Computed values

PET-OMat-S (machine-learned potential) predicts that Pb2 S2 Se1 Sn2 Te1 (C2/m) has an elastic Debye temperature θD of 180.3 K.
PET-OMAD-S (machine-learned potential) predicts that Mg3AlSc2Cd2 (Immm) has an elastic Debye temperature θD of 318.3 K.
DFT-PBEsol predicts that Al1 Sc1 Se2 Te1 (Imm2) has an elastic Debye temperature θD of 262.1 K.
DFT-PBEsol gives C2 Zr3 (Immm) an elastic Debye temperature θD of 553.5 K.
MACE-MPA-0 (machine-learned potential) gives Ag2 Al2 O3 S1 (C2) an elastic Debye temperature θD of 308.9 K.
DFT-PBEsol gives ScNiAl4 (P21/m) (remark: doubtful: it relaxed to a cell whose proportions differ from the given one's by over 8%) an elastic Debye temperature θD of 532.8 K.
DFT-PBEsol gives Ni5 Ta1 (P2/m) an elastic Debye temperature θD of 439.9 K.
DFT-PBEsol gives Hf1 O8 Si1 Sn2 (Immm) an elastic Debye temperature θD of 542.6 K.
DFT-PBEsol gives Co2 Ge1 N1 Sr1 (Cmcm) an elastic Debye temperature θD of 453.4 K.
PET-OMat-S (machine-learned potential) gives YAgTiS4 (Imma) an elastic Debye temperature θD of 283.4 K.
SevenNet-0 (machine-learned potential) gives B3 C5 Ce2 U2 (Pmm2) an elastic Debye temperature θD of 389.2 K.
PET-OMAD-S (machine-learned potential) predicts that Al1 Ba12 Zn2 (I4/m) has an elastic Debye temperature θD of 115.2 K.
PET-OMAD-S (machine-learned potential) gives As1 P3 Si2 Zn2 (C2) an elastic Debye temperature θD of 446.2 K.
DFT-PBEsol gives Al1 S3 Si1 (P-31m) an elastic Debye temperature θD of 507.1 K.
DFT-PBEsol predicts that SrMg2Au (Cmcm) has an elastic Debye temperature θD of 218.8 K.
DFT-PBEsol predicts that Ag1 Cs1 K1 Sb1 (Ama2) has an elastic Debye temperature θD of 119.9 K.
DFT-PBEsol gives Al3 Mg4 Rh8 Si1 (Pm-3m) an elastic Debye temperature θD of 489.3 K.
DFT-PBEsol gives Ca1 Hg1 I2 (R-3m) (remark: doubtful: it relaxed to a cell whose proportions differ from the given one's by over 8%) an elastic Debye temperature θD of 95.91 K.
DFT-r2SCAN predicts that Ag1 Ir1 O6 Pd1 Pt1 (R3) has an elastic Debye temperature θD of 257.7 K.
DFT-PBEsol predicts that Na3LaCl6 (R-3) has an elastic Debye temperature θD of 200.6 K.
DFT-PBEsol predicts that BaCuSn (C2/m) has an elastic Debye temperature θD of 164.8 K.
SevenNet-l3i5 (machine-learned potential) gives NiInSn (F-43m) an elastic Debye temperature θD of 211.2 K.
DFT-PBEsol predicts that Ge1 Pd1 Y2 (P2₁/m) has an elastic Debye temperature θD of 297.9 K.
DFT-PBEsol predicts that Al5 Co1 Ni2 Ru2 (P4/mmm) has an elastic Debye temperature θD of 560.3 K.
Hartree-Fock predicts that C3 Ca1 Mg1 (Pmn2₁) has an elastic Debye temperature θD of 528.0 K.
DFT-PBEsol predicts that Ca3Mg2In2 (Immm) has an elastic Debye temperature θD of 278.5 K.
SevenNet-l3i5 (machine-learned potential) predicts that TaFeCo2As2 (Pmc21) has an elastic Debye temperature θD of 305.9 K.
PET-MAD-S 1.6 (machine-learned potential) predicts that As4 Be1 Ge2 Zn1 (C2) has an elastic Debye temperature θD of 352.9 K.
DFT-PBEsol gives Bi1 O6 Sc1 Sr2 (P2₁/c) an elastic Debye temperature θD of 471.6 K.
DFT-r2SCAN gives Ca2 In1 La1 S1 Se3 (Pm) an elastic Debye temperature θD of 252.0 K.
SevenNet-0 (machine-learned potential) gives Ga1 Nb1 O5 Sr1 (C2/c) an elastic Debye temperature θD of 433.4 K.
DFT-PBEsol gives Bi1 Na1 Rb1 Tl1 (R3m) an elastic Debye temperature θD of 115.0 K.